Calculated properties

## Cu (space group Fm-3m, No. 225), chlorine interstitial at the 60-degree dislocation with a 1/2⟨110⟩ Burgers vector, Burgers vector 1/2⟨110⟩, line along ⟨110⟩, glide plane (111), one defect per 7.6 Å of line
DFT (PBEsol) results
nearest-neighbor distance of Cl at the dislocation core: 2.23 angstrom
Löwdin Q(Cl), core site: -0.36 e
separation between the most favourable binding site and the centre of the dislocation core: 1.4 angstrom
ΔV/V (Voronoi) of its most favorable site in the clean core: 2.9 %

## W (space group Im-3m, No. 229), Cl_i at the 71° mixed 1/2⟨111⟩ dislocation, Burgers vector 1/2⟨111⟩, line along ⟨111⟩, glide plane (110), one defect per 8.2 Å of line
DFT (PBEsol) results
bulk value of the shortest Cl bond length: 2.13 angstrom
net charge on the chlorine atom from Löwdin population analysis, in the bulk: 0.62 e

## Ru (space group P6$_{3}$/mmc, No. 194), Cl interstitial at the 1/3⟨11-20⟩{1-100} edge dislocation, Burgers vector 1/3⟨11-20⟩, line along [0001], glide plane (1-100), one defect per 8.5 Å of line
DFT (PBEsol) results
bulk value of the shortest Cl bond length: 2.09 angstrom
net charge on the chlorine atom from Löwdin population analysis, in the bulk: 0.61 e